Crystal & Method & Result \\
\hline
P4/mmm BaNb7O9(001) on P63mc AlN(10-10) & r2SCAN+rVV10 & minimum atom–atom distance between film and substrate 1.87 Å; dipole potential step across the interface -1.06 eV \\
Al(110)/Sc2Si2O7(110) interface & r2SCAN+rVV10 & minimum atom–atom distance between film and substrate 1.87 Å; dipole potential step across the interface 0.666 eV \\
NiMnSb(100)/CdTe(100) interface & r2SCAN+rVV10 & minimum atom–atom distance between film and substrate 2.49 Å; dipole potential step across the interface -0.858 eV \\
TaO2(101)/MgAl2O4(111) interface, fit 2 & r2SCAN+rVV10 & minimum atom–atom distance between film and substrate 1.88 Å \\
tetragonal MoO2(100)/Li2O(111) interface, fit 2 & r2SCAN+rVV10 & minimum atom–atom distance between film and substrate 2.02 Å; dipole potential step across the interface 2.09 eV \\
NiB(110)/LaRhO3(001) interface & r2SCAN+rVV10 & minimum atom–atom distance between film and substrate 1.42 Å; dipole potential step across the interface 0.685 eV \\
Au(111)/ZnTe(110) interface & r2SCAN+rVV10 & minimum atom–atom distance between film and substrate 2.60 Å; dipole potential step across the interface 0.742 eV \\
TaN(10-10) (P-6m2)/Y2SiO5(10-1) interface & r2SCAN+rVV10 & minimum atom–atom distance between film and substrate 2.14 Å; dipole potential step across the interface 0.482 eV \\
Sb2Te(0001)/WO3(001) interface & r2SCAN+rVV10 & minimum atom–atom distance between film and substrate 2.72 Å; dipole potential step across the interface -2.09 eV \\
Cu3VS4(100)/Cu3TaS4(100) interface & r2SCAN+rVV10 & minimum atom–atom distance between film and substrate 2.28 Å \\
Ni2Si(001)/B6O(01-12) interface & r2SCAN+rVV10 & minimum atom–atom distance between film and substrate 1.89 Å; dipole potential step across the interface 0.130 eV \\
MnGa(001)/Bi2OS2(001) interface & r2SCAN+rVV10 & minimum atom–atom distance between film and substrate 2.45 Å \\